Calculated properties

Cleavage fracture on a (001) plane decorated with W_Mo substitutional defects in molybdenum silicide (MoSi2) [#139] (C11b structure, 2.44 W per nm² or 1 per 4 primitive cells of the plane, charge-neutral cell, cleaved between atomic planes 1.33 Å apart, Si-terminated on both sides) was studied in RPBE on rescaled r2SCAN geometries (remark: not checked against measurements), where its change in unrelaxed cleavage energy per W atom with respect to the pristine crystal equals 0.11 eV, its ideal cleavage strength (rigid separation, estimated at the opening where the r2SCAN stress peaks) equals 32.5 GPa and its relative change in maximum cleavage stress with respect to the pristine crystal, estimated at the separation where the r²SCAN traction peaks equals 0.8 %.